Calculated properties

At the r²SCAN level, Al2Pt3 in I4/mmm, #139 shows a DOS(E_F) (with SOC) of 0.33 per eV per atom and an E_coh (SOC) of 5.40 eV/atom.
According to r²SCAN, Au2Pd7Ca3 in R-3m, #166 has a DOS(E_F) (with SOC) of 0.46 per eV per atom.
According to r²SCAN, HfMnPd14 in P4/mmm has a DOS(E_F) (with SOC) of 0.86 per eV per atom.
According to r²SCAN, CuPt6Nb in P4/mmm, #123 has a DOS(E_F) (with SOC) of 0.81 per eV per atom and an E_coh (SOC) of 5.60 eV/atom.
At the r²SCAN level, TiHfCa2As4 in P2/m, #10 shows a DOS(E_F) (with SOC) of 0.16 per eV per atom.
At the r²SCAN level, Zr2Hf3Sc4 in P3m1, #156 shows a DOS(E_F) (with SOC) of 0.81 per eV per atom and an E_coh (SOC) of 4.99 eV/atom.
At the r²SCAN level, YPd4Sn in Pbam shows a DOS(E_F) (with SOC) of 0.48 per eV per atom.
According to r2SCAN+rVV10, Ca5PuTe6 in C2/m has a DOS(E_F) (with SOC) of 0.45 per eV per atom.